{"formula": "MnBO3", "sg": "R-3c", "xc": "LDA", "magnetic moment [μB/atom]": 0.78}
{"formula": "Cl4CrOTl", "sg": "C2", "case": "in the MoTlOCl4 lattice", "xc": "r2SCAN+rVV10", "magnetic moment [μB/atom]": 0.14}